Calculated properties

| crystal | symmetry | system | functional | remark | result | observed |
|---|---|---|---|---|---|---|
| Zr3RhNi2 intermetallic | #123 | - | HSE06 | doubtful: this method may have relaxed the cell to another structure than the given one | lowest optical phonon at the zone centre (negative if imaginary) 49.33 cm⁻¹ | - |
| AlB4N5 | I-4m2 | at 7.5 GPa | r2SCAN | - | lowest optical phonon at the zone centre (negative if imaginary) 256.5 cm⁻¹; mean lattice thermal conductivity at 300 K 273.4 W/(m K); lattice thermal conductivity across the c axis at 300 K 333.8 W/(m K); mean lattice thermal conductivity at 300 K with a single isotope of each element 321.1 W/(m K) | - |
| K2Mg2SbBi | #99 | - | r2SCAN | - | lowest optical phonon at the zone centre (negative if imaginary) 68.51 cm⁻¹; mean lattice thermal conductivity at 300 K 2.814 W/(m K); lattice thermal conductivity across the c axis at 300 K 3.696 W/(m K); lattice thermal conductivity along the c axis at 300 K 1.049 W/(m K); mean lattice thermal conductivity at 300 K with a single isotope of each element 2.854 W/(m K) | - |
| LiLuOS | P4/nmm | - | PBEsol | - | lowest optical phonon at the zone centre (negative if imaginary) 56.93 cm⁻¹; mean electronic relative permittivity 5.382; mean lattice thermal conductivity at 300 K 7.777 W/(m K); lattice thermal conductivity across the c axis at 300 K 10.24 W/(m K); lattice thermal conductivity along the c axis at 300 K 2.860 W/(m K); mean lattice thermal conductivity at 300 K with a single isotope of each element 7.975 W/(m K) | - |
| Pd7Ni intermetallic | #225 | - | EAM (force field) | - | lowest optical phonon at the zone centre (negative if imaginary) 75.77 cm⁻¹ | - |
| MnFe3 | Pm-3m | - | PBEsol | doubtful | lowest optical phonon at the zone centre (negative if imaginary) 213.2 cm⁻¹ | - |
| CuAl3P2Se2 | #115 | - | PBEsol | - | lowest optical phonon at the zone centre (negative if imaginary) 59.70 cm⁻¹ | - |
| ordered In0.25Al0.75Sb | #156 | under biaxial strain of +3% in the (11-20) plane | PET-OMat-S (machine-learned potential) | - | lowest optical phonon at the zone centre (negative if imaginary) 33.53 cm⁻¹ | - |
| Cu2ZnSiSSe3 | #8 | under biaxial strain of -0.8% in the (001) plane | r2SCAN | - | lowest optical phonon at the zone centre (negative if imaginary) 68.50 cm⁻¹ | - |
| delta-AuSn | P63/mmc | - | LDA | - | lowest optical phonon at the zone centre (negative if imaginary) 54.30 cm⁻¹ | - |
| palladium nickel telluride PdNiTe4 | #10 | shear strain of +6.75% between the [001] and [010] directions | rVV10 | - | lowest optical phonon at the zone centre (negative if imaginary) 59.94 cm⁻¹ | - |
| ordered AlP0.25As0.5Sb0.25 | #82 | - | PBEsol | - | lowest optical phonon at the zone centre (negative if imaginary) 87.84 cm⁻¹ | - |
| Ge5SSeTe3 | Cm | +1% biaxial strain in the (001) plane | PET-OMAD-S (machine-learned potential) | - | lowest optical phonon at the zone centre (negative if imaginary) 41.86 cm⁻¹ | - |
| BaLaIr intermetallic | #156 | - | r2SCAN | - | lowest optical phonon at the zone centre (negative if imaginary) 65.97 cm⁻¹; resistivity from phonons at 300 K (in the basal plane) 31.43 μΩ cm; resistivity from phonons at 300 K (along c) 50.66 μΩ cm; electron-phonon coupling constant λ 0.223; electrons' mean free path at 300 K 10.34 nm | - |
| V6Mo3ZnSn2 intermetallic | #71 | - | r2SCAN | doubtful | lowest optical phonon at the zone centre (negative if imaginary) 88.72 cm⁻¹ | - |
| KTaF6 | Fm-3m | - | PBEsol | - | lowest optical phonon at the zone centre (negative if imaginary) 15.86 cm⁻¹; mean electronic relative permittivity 1.742; long-wavelength refractive index (mean over directions) 1.320; birefringence (extraordinary less ordinary index) 0.000 | - |
| Sr4Zn intermetallic | #87 | - | r2SCAN | - | lowest optical phonon at the zone centre (negative if imaginary) 48.49 cm⁻¹ | - |
| AuRhF4 | Cmmm | on the lattice of AgRhF4 | r²SCAN+D3(BJ) | - | lowest optical phonon at the zone centre (negative if imaginary) -111.2 cm⁻¹ | - |
| Mg2Hg5S7 | R3m | - | r2SCAN | - | lowest optical phonon at the zone centre (negative if imaginary) 15.98 cm⁻¹ | - |
| Ti4GePN2 | #187 | - | HSE06 | - | lowest optical phonon at the zone centre (negative if imaginary) 115.6 cm⁻¹ | - |
| potassium metaniobate | #38 | under biaxial strain of +0.8% in the (010) plane | r²SCAN+D3(BJ)-ATM | - | lowest optical phonon at the zone centre (negative if imaginary) -130.5 cm⁻¹; mean electronic relative permittivity 4.935; long-wavelength refractive index (mean over directions) 2.221 | unstrained KNbO3 (Amm2): electronic permittivity = 4.69, refractive index = 2.3 |
| MgCdSTe | P3m1 | +0.5% uniaxial strain along [0001] | HSE06 | - | lowest optical phonon at the zone centre (negative if imaginary) 43.25 cm⁻¹ | - |
| titanium tungsten carbide Ti5WC3 | #156 | - | PBEsol | - | lowest optical phonon at the zone centre (negative if imaginary) 42.97 cm⁻¹; resistivity from phonons at 300 K (in the basal plane) 38.13 μΩ cm; resistivity from phonons at 300 K (along c) 70.66 μΩ cm; electron-phonon coupling constant λ 0.354; electrons' mean free path at 300 K 4.163 nm | - |
| ordered Mg0.5Zn0.5Se | #160 | - | PBEsol | - | lowest optical phonon at the zone centre (negative if imaginary) 50.71 cm⁻¹; mean electronic relative permittivity 6.038; mean lattice thermal conductivity at 300 K 11.40 W/(m K); lattice thermal conductivity across the c axis at 300 K 11.84 W/(m K); lattice thermal conductivity along the c axis at 300 K 10.53 W/(m K); mean lattice thermal conductivity at 300 K with a single isotope of each element 11.96 W/(m K) | - |